Formula; Symmetry; Method; Result
monoclinic CaBi2O4 (calcium bismuth oxide); No. 12; DFT-r2SCAN; "hole mass (at 21° from the normal to the ab plane) 1.9 m_e; hole mass (along b) 4.1 m_e; hole mass (at 21° from a) 6.8 m_e"
rhombohedral Sr3Gd4O9 (strontium gadolinium oxide); No. 146; DFT-r2SCAN; "hole mass (in the ab plane) 6.5 m_e; hole mass (along c) 2.7 m_e"
monoclinic K2SnSeS; No. 11; r²SCAN+rVV10; "hole mass (at 18° from the normal to the bc plane) 1.1 m_e; hole mass (at 18° from c) 1.6 m_e; hole mass (along b) 3.7 m_e"
monoclinic GaSbO4; No. 14; DFT-r2SCAN; "hole mass (at 8° from [10−1]) 1.3 m_e; hole mass (along b) 1.6 m_e; hole mass (at 8° from [101]) 2.1 m_e"
trigonal BaCeCu2Cl8 (barium cerium copper chloride); No. 147; r²SCAN+rVV10; hole mass (along c) 14 m_e
trigonal LiNiAcF6 (lithium nickel actinium fluoride); No. 149; r²SCAN+U; "hole mass (in the ab plane) 31 m_e; hole mass (along c) 12 m_e"
orthorhombic BaSe3 (barium selenide); No. 63; r²SCAN+rVV10; "hole mass (along c) 0.18 m_e; hole mass (along a) 0.78 m_e; hole mass (along b) 1.4 m_e"
monoclinic Sr2CrNbO6 (strontium chromium niobium oxide); No. 12; r²SCAN+U; "hole mass (normal to the bc plane) 1.9 m_e; hole mass (along c) 3.7 m_e; hole mass (along b) 3.7 m_e"
CoMnAlO4; P4122; r²SCAN+U; "hole mass (in the ab plane) 8.4 m_e; hole mass (along c) 1.6 m_e"
monoclinic Mn3OF8; No. 9; r²SCAN+U; "hole mass (at 22° from [10−1]) 3.5 m_e; hole mass (at 3° from [101]) 8.0 m_e; hole mass (along b) 8.8 m_e"
orthorhombic K2CaCdBi2 intermetallic; No. 72; r²SCAN+rVV10; "hole mass (along c) 0.66 m_e; hole mass (along a) 1.2 m_e; hole mass (along b) 30 m_e"
HfSnS4; C2/m; r²SCAN+rVV10; "hole mass (at 10° from the normal to the bc plane) 0.35 m_e; hole mass (along b) 2.6 m_e; hole mass (at 10° from c) 4.4 m_e"
orthorhombic KNpO3 (potassium neptunium oxide); No. 62; DFT-r2SCAN; "hole mass (along a) 8.8 m_e; hole mass (along b) 11 m_e; hole mass (along c) 17 m_e"
monoclinic Ba4Fe2WMoO12; No. 5; r²SCAN+U; "hole mass (along c) 9.2 m_e; hole mass (along b) 20 m_e"
monoclinic C13H9CdNO4; No. 15; r²SCAN+rVV10; "hole mass (at 7° from c) 9.9 m_e; hole mass (along b) 18 m_e; hole mass (at 7° from the normal to the bc plane) 26 m_e"
tetragonal SrBi3O4I3; No. 107; r²SCAN+rVV10; hole mass (in the ab plane) 0.67 m_e